r2SCAN predicts that N_O + H near the interface of amorphous Al2O3 on amorphous InGaZn4O7 (at a depth of 0.3 Å in amorphous Al2O3 from interface 1) (remark: one site in one model; shallow levels aren't counted; a charge that is stable in HSE06 wasn't tried in r2SCAN) has a stable charge state q at E_F = E_V (amorphous InGaZn4O7) of 1 e and a defect charge state with the Fermi level at the conduction band edge of amorphous InGaZn4O7 of 0.00 e.